First-principles data

CsRb3Pd2C4 (Cm) by DFT (PBEsol) -> average distance between Rb and its 12 nearest neighbours 3.517 Å, average distance between Cs and its 12 nearest neighbours 3.559 Å